Computed values

Crystal & Space group & Case & Functional & Remark & Result & measured \\
\hline
RuIr3 & I4/mmm & Fe substituting for Ir (site 2 of 2), 1 in 24 & TM & - & density of states within about 0.4 eV of the Fermi level 0.908 states/eV per atom; spin polarisation near the Fermi level -0.50 %; largest spin moment on one atom 2.665 μB & - \\
tetragonal CrNi5 & P4/mmm & - & GGA-PBEsol & - & density of states within about 0.2 eV of the Fermi level 1.506 states/eV per atom; spin polarisation near the Fermi level -47.44 %; largest spin moment on one atom 0.658 μB & - \\
Sc5SbSe5 & - & (100)-oriented film, around 12 Å in thickness, indices relative to the ordered structure's axes, outermost Sc exchanged for Bi & DFT-LDA & - & electron affinity 4.2 eV & - \\
Mo3VTe8 & Pmm2 & Bi substituting for Te (site 2 of 4), 1 in 16 & v2-sregTM & - & density of states within about 0.4 eV of the Fermi level 0.541 states/eV per atom; spin polarisation near the Fermi level -9.02 %; net spin moment of the cell 1.295 μB; largest spin moment on one atom 0.829 μB & - \\
monoclinic InAlGa6Sb8 & Pm & middle dopant pair & TPSSh & - & calculated widest gap near the Fermi level 0.644 eV; calculated gap between filled and empty levels 0.644 eV & - \\
rock-salt cerium monoxide & - & (001) facet, film 14.8 angstroms in thickness & r²SCAN & - & density of states within about 0.2 eV of the Fermi level 1.423 states/eV per atom & - \\
CoSn2 & I4/mcm & (100) surface, 9.4 Å film & r²SCAN & - & surface energy 0.8 J/m2 & - \\
rhombohedral In4PAs3 & R-3m & (11-20) facet, film 7.9 angstroms in thickness & HSE & doubtful: it includes the strain energy of another functional's geometry & surface energy 0.5 J/m2 & - \\
hexagonal palladium sulfide & P6_3/mmc & - & r²SCAN & - & density of states within about 0.2 eV of the Fermi level 0.488 states/eV per atom; mean Fermi velocity 3.618 10⁵ m/s & - \\
orthorhombic Sr3CaGe2O8 & Amm2 & - & r²SCAN & doubtful & hole mass (harmonic mean over directions) 1.364 m_e & - \\
YCu2BiO2Se2 & P4mm & Zr substituting for Y, 1 in 4 & GGA-PBEsol & doubtful: the moment doesn't fit the electron count, so bands are partly filled on this k-mesh & net spin moment of the cell 0.627 μB; largest spin moment on one atom 0.133 μB & - \\
monoclinic K2TeBr4I2 & C2/m & (001) facet, film 6.4 angstroms in thickness & HSE & - & surface energy 0.0 J/m2 & - \\
trigonal MoCrC & P3m1 & (11-20) facet, film 7.3 angstroms in thickness & TASK & - & work function 3.4 eV & - \\
rhombohedral CaCu3S3 & R-3 & - & GGA-PBEsol & - & density of states within about 0.4 eV of the Fermi level 0.625 states/eV per atom & - \\
rhombohedral In2CoNiSb2 & R3m & - & GGA-PBEsol & - & lowest optical phonon at the zone centre (negative if imaginary) 75.94 cm⁻¹ & - \\
Na & Im-3m & (111) surface, 19.3 Å film & r2SCAN+D3(BJ) & - & work function 2.6 eV & Na (Im-3m): work function = 2.75 eV (very pure sample) \\